{"compound": "ordered W0.5Mo0.5Ge0.5Si1.5", "space_group": "P4mm", "system": "In_Si (next to 1 Ge, 4 Mo, 4 Si and 1 W), 8.33% In-doped, under +0.75% (001) epitaxial strain", "method": "DFT-PBEsol", "electronic DOS in a window of about ±0.4 eV centered on the Fermi energy [states/eV per atom]": 0.229}
{"compound": "Rh6CaGe3Sb", "space_group": "P-6m2", "method": "HISS", "electronic DOS in a window of about ±0.4 eV centered on the Fermi energy [states/eV per atom]": 0.245}